[HSE] Ag3At2Cl in Imm2, orthorhombic: theoretical band gap = 1.21 eV
[r²SCAN] Ni3ZnZr2 in P6_3/mmc, hexagonal: theoretical band gap = 0.00 eV
[HSE] NiPSe in Pmn2_1, orthorhombic: theoretical band gap = 0.00 eV
[HSE] ordered ScI1.5Br0.5 in C2/m, monoclinic: theoretical band gap = 0.37 eV
[r²SCAN+rVV10] K3MnS3 in P21/c: theoretical band gap = 0.47 eV
[HSE] LaLiN4Zr2 in Cmcm, orthorhombic: theoretical band gap = 0.89 eV
[r²SCAN+U+rVV10] Br12HgNi5 in C2/m, monoclinic: theoretical band gap = 2.36 eV
[HSE] Al4Gd3O12Y in Pm, monoclinic: theoretical band gap = 6.92 eV
[HSE] B2Br8KLi in R-3, rhombohedral: theoretical band gap = 5.95 eV
[r²SCAN] La3NiGaS7 in P63: theoretical band gap = 1.66 eV
[HSE] BeCaF4 in I4_1/amd, tetragonal: theoretical band gap = 10.37 eV
[r²SCAN+rVV10] In2Sn3Bi2 in Pnnm: theoretical band gap = 0.00 eV
[HSE] InMnS3Y in Pnma, orthorhombic: theoretical band gap = 2.12 eV
[r²SCAN] Sc5AgGa4 in P4/mmm: theoretical band gap = 0.00 eV
[HSE] AuGeSc in Pnma, orthorhombic: theoretical band gap = 0.00 eV
[r²SCAN+rVV10] CsFSTl2 in P2_1/m, monoclinic: theoretical band gap = 1.29 eV
[HSE] BiCl6Rb3 in P2_1/c, monoclinic: theoretical band gap = 5.11 eV
[r²SCAN] Pd6SnTi3 in P-1, triclinic: theoretical band gap = 0.00 eV
[HSE] AsBe2H2Li in P2_1/m, monoclinic: theoretical band gap = 3.55 eV
[HSE] Pt2HfSn in Cmcm: theoretical band gap = 0.00 eV
[HSE] La3N5Se2Ta2 in I4/mmm, tetragonal: theoretical band gap = 0.89 eV
[HSE] O7Rb3U2 in Cmcm, orthorhombic: theoretical band gap = 2.85 eV
[HSE] AlNaSTe in Cc, monoclinic: theoretical band gap = 3.66 eV
[r²SCAN] GaRh2Se4 in Fd-3m, cubic: theoretical band gap = 0.00 eV